Calculations on the loss of one O atom from adsorbed CH3O to the Mo(111) surface, leaving CH3* and O* with rev-vdW-DF2 yield a C-O bond length in the transition state (breaking bond) of 1.93 angstrom, a magnitude of the TS imaginary frequency with the slab atoms held fixed of 637 cm^-1, a net QTAIM charge on the adsorbate in the transition state of -0.95 e and a ZPE correction to the forward barrier of -0.14 eV.